Computed values

SrAl2Ga2 (I4/mmm) | PET-OMat-S (machine-learned potential) | SrAl4–SrGa4 mixing energy (I4/mmm endmembers as reference): -41.92 meV/atom